Simulation summary

crystal & symmetry & case & method & remark & result \\
\hline
the reaction CH3C* → CH2C* + H* on Al/Co-terminated CoAl(110) & - & - & r2SCAN+rVV10//rev-vdW-DF2 & not checked against measurements; the slab's lower magnetic state isn't used & energy change of the surface reaction, each species adsorbed on its own -0.33 eV \\
interstitial Cu atom in low-density a-SiO$_{2}$ & - & net charge 0, mean of the cells & DD-PBE0 on r2SCAN geometries & not checked against measurements; the glass is a bond-switching model & overall barrier to travel 10 Å from the most stable position 0.28 eV \\
Pca2_1 ZrO$_{2}$ (001) slab in vacuum (8 cation layers) & - & c-axis polarization, per 27 Å² cell: 1 extra F⁻ on the positive side, 1 F in place of O on the negative side & LDA on r2SCAN+rVV10 geometries & not checked against measurements & specific surface energy (mean of both faces, relative to the crystal and free HF and H2O at 0 K) 1.1 J m-2; ΔE vs. bulk m-phase (P21/c) and free HF and H$_{2}$O at 0 K 270.4 meV per cation; energy of the parent bulk crystal relative to the bulk monoclinic (P21/c) phase 40.1 meV per cation; electron potential energy in vacuum outside the positive polar surface minus that outside the negative one -0.91 eV \\
hydroxylated β-Ga$_{2}$O$_{3}$(010) surface (initially 5.8 terminal OH nm⁻² and 5.8 bridging OH nm⁻²) at an adsorbed HCl coverage of 2.9 nm⁻² & - & 1.37 nm² supercell & HSE06//r2SCAN+rVV10 & - & shift of the vacuum level from the unmodified surface, relative to the potential deep in the slab 0.42 eV \\
GeH$_{2}$(SiH$_{3}$)-SiH$_{3}$ + H$_{2}$O$_{2}$ reaction in water (Ge–Si bond oxidation, cluster model of SiGe) & - & 3 additional explicit water molecules, 1 M etchant, stepwise oxidation & LC-ωPBE-D3(BJ)/SMD//B3LYP-D4 & this method missed its lab check; ωB97M-V's barriers for Ge and SiGe are far above those from measured etch rates & ΔG‡(25 °C, largest rise from reactants or any earlier minimum) 148.8 kJ mol⁻¹; log10 of the pseudo-first-order Eyring rate constant per bond in s⁻¹ at 25 °C and 1 mol/L etchant -13.3 \\
gaseous In(OiPr)2 & - & name: diisopropoxoindium & binary-encounter-Bethe (BEB) theory on Hartree-Fock orbitals with an ωB97M-V threshold & not checked against measurements & ⟨σ$_{ion}$ v⟩ for Maxwellian electrons at kT_e = 2 eV 4.8e-16 m³/s; ⟨σ$_{ion}$ v⟩ for Maxwellian electrons at kT_e = 3 eV 3.7e-15 m³/s; ⟨σ$_{ion}$ v⟩ for Maxwellian electrons at kT_e = 5 eV 2.5e-14 m³/s; ⟨σ$_{ion}$ v⟩ for Maxwellian electrons at kT_e = 10 eV 1.4e-13 m³/s \\
one H2O molecule on free-standing graphene with a divacancy whose 4 rim atoms are replaced by O & - & physisorbed configuration & r2SCAN+rVV10 & - & longest O-H bond length in the molecule 0.967 Å; maximum displacement d$_{max}$ of any atom in the sheet 0.03 angstrom; net spin moment 0.00 μB \\
TiZn$_{2}$ Laves phase & - & - & r2SCAN+rVV10//rev-vdW-DF2 & only collinear orders in a small cell were searched & net moment m per formula unit 1.37 μB; maximum magnetic moment on an individual atom 1.24 μB \\
free-standing h-BN monolayer with one B vacancy and one Mo adatom, at 2% biaxial tensile strain & - & adatom at its adsorption site, supercell with 71 sheet atoms & r2SCAN+rVV10 & - & E$_{HOMO}$ − E$_{vac}$ (atom side) -4.41 eV; LUMO energy relative to the vacuum level on the atom's side -1.89 eV \\
YCo2Si2 & I4/mmm & r2SCAN structure & HSE06 & - & Fermi velocity averaged over the Fermi surface 7.81 ×10⁵ m/s \\
α-cristobalite SiO$_{2}$ cut along the (101) plane and hydroxylated to 4.9 Q³ Si–OH groups per nm² & - & etch step (*O)SiF3 + NH3(g) → *OH + SiF3(NH2)(g) (NH3 breaking the last Si-O back bond; once the site has reacted with 2 HF), cell area 1.63 nm² & transition-state theory on r2SCAN+rVV10 & this method missed its lab check on barriers; a higher saddle may lie on the way; a lower path may exist & log10 of the rate of passage through the TS in s⁻¹ per free site from the gas-phase reactant at 1 Torr and 250 °C -5.1; log10 of the rate of passage through the TS in s⁻¹ per free site from the gas-phase reactant at 1 Torr and 600 °C -2.4; base-10 logarithm of the first-order rate constant in s⁻¹ for reaction of the adsorbed reactant at 25 °C -12.8; base-10 logarithm of the first-order rate constant in s⁻¹ for reaction of the adsorbed reactant at 250 °C -1.6; base-10 logarithm of the first-order rate constant in s⁻¹ for reaction of the adsorbed reactant at 600 °C 4.4 \\
amorphous InGaZnO$_{4}$ & - & Zn atom (bonded to 4 O; 2.91 Å from the defect) at interstitial H (charge +1; as a hydroxyl; nearest metals Zn at 2.5 Å, Ga at 2.5 Å, In at 2.6 Å, Zn at 2.6 Å and In at 2.9 Å) & r²SCAN & not checked against measurements; a learned potential made the glass; includes a lasting rearrangement of the glass; without the cell's charged background, about 0.2 eV higher per unit of positive charge; with the core hole its sign may differ & initial-state Zn 1s binding energy relative to the average for zinc in the defect-free film 0.51 eV; initial-state Zn 1s core-level binding energy shift relative to the same atom in the defect-free structure 0.04 eV \\